Simulation summary

* amorphous SiO2 with a surface Si-CH3 density of 4.1 nm⁻², C atom (in a molecule with no bond to the surface; bonded to 3 H and C; one of 4 alike) of intact adsorbed Zr(NEtMe)4, adsorbed at an areal density of 0.69/nm²: r²SCAN+rVV10 (remark: one small patch, and a learned potential made the glass) C–H bond length 1.09 Å, r(C-C) 1.53 Å, height h above the top non-H atom of the adsorbate-free slab 1.9 Å